DFT results

Within PBEsol, the (100) surface of Hf2GaSi (Pmn21) (5.6 Å film) is found to have an average nearest-neighbor distance of 2.599 Å and a z_max − z_min of the slab's atomic positions of 4.231 Å.
Within PBEsol, the (10-10) surface of h-MgO (P63/mmc) (12.1 Å film) is found to have an average nearest-neighbor distance of 1.996 Å, a z_max − z_min of the slab's atomic positions of 10.04 Å and a closest atom–atom distance of 1.966 Å.
Within PBEsol, the (010) surface of Ge4S2SeTe (Cm) (5.9 Å film) is found to have an average nearest-neighbor distance of 2.446 Å, a z_max − z_min of the slab's atomic positions of 4.191 Å and a closest atom–atom distance of 2.213 Å.
A 2D sheet of monoclinic Hf₂Se₆Zr (C2/m) (layer number N = 1) was studied in PBE+D3(BJ), where its average nearest-neighbor distance equals 2.673 Å, its vertical height h between the lowest and highest atoms equals 3.183 Å, its lattice parameter a equals 3.741 Å and its unit-cell edge length b equals 19.41 Å.